First-principles data

HSE06 on r2SCAN+rVV10 geometries run on a bilayer of α-In2Se3-type Ga2Te3 (fourfold side down) on α-In2Se3-type Ga2Te3 (fourfold side up) in AcBbA BcCaB stacking, sites lettered from the bottom, anions in capitals (remark: not checked against measurements; a layer's own planes slip at some shifts, so it may keep its form only by symmetry) finished: mean electrostatic potential at the upper layer's atoms minus the lower's = -36.1 mV
rev-vdW-DF2 with spin-orbit coupling run on bilayer GaSe-structure Ga2SSe in AbbA BccB stacking with S faces meeting at the interface (Se-Ga-Ga-S below, S-Ga-Ga-Se above), sites labeled bottom to top, uppercase for anions and lowercase for cations (remark: not checked against measurements) finished: mean electrostatic potential at the upper layer's atoms minus the lower's = -9.4 mV